DFT results

HfZr2CN2 (space group C2/m), -0.5% biaxial strain in the (001) plane | PBEsol | maximum distance from Hf to its first-shell neighbors 2.294 Å | relative change in the (001) interplanar spacing 0.342 %
HfTiNb2N4 (space group P2/m), +1.5% biaxial strain in the (001) plane | r2SCAN | maximum distance from Hf to its first-shell neighbors 2.201 Å | relative change in the (001) interplanar spacing -1.461 %
HfGe2Si3N8 (space group Cm), +0.8% uniaxial strain along [001] | PBEsol | maximum distance from Hf to its first-shell neighbors 2.128 Å | strain averaged over the two transverse directions -0.153 %
HfTi3Si4 (space group Pm), -1.5% uniaxial strain along [100] | PBEsol | maximum distance from Hf to its first-shell neighbors 2.816 Å | strain averaged over the two transverse directions 0.352 %
Hf2ZrS6 (space group C2/m), +0.5% biaxial strain in the (001) plane | PBE+D3(BJ) | maximum distance from Hf to its first-shell neighbors 2.541 Å | relative change in the (001) interplanar spacing -0.194 %
HfSiO4 (space group Cmmm), -3% biaxial strain in the (001) plane | PBE | maximum distance from Hf to its first-shell neighbors 2.042 Å | relative change in the (001) interplanar spacing 2.164 %
HfZr2TiO8 (space group C222), -3% uniaxial strain along [100] | r2SCAN | maximum distance from Hf to its first-shell neighbors 2.082 Å | strain averaged over the two transverse directions 1.263 %
Co4HfNbSi4 (space group Cmmm), +0.8% biaxial strain in the (010) plane | PBE | maximum distance from Hf to its first-shell neighbors 3.048 Å | relative change in the (010) interplanar spacing -0.606 %
Hf2WTiO8 (space group Cmm2) | PBEsol | maximum distance from Hf to its first-shell neighbors 2.099 Å
HfZrO4 (space group C2/m), +1% biaxial strain in the (010) plane | PBE | maximum distance from Hf to its first-shell neighbors 2.228 Å | relative change in the (010) interplanar spacing -0.894 %
HfZrS4 (space group P2/m), +1% biaxial strain in the (100) plane | PBE+D3(BJ) | maximum distance from Hf to its first-shell neighbors 2.550 Å | relative change in the (100) interplanar spacing -0.403 %
HfTiO4 (space group Pmn2_1), at 5 GPa | PBE | maximum distance from Hf to its first-shell neighbors 2.092 Å | volumetric strain -2.260 %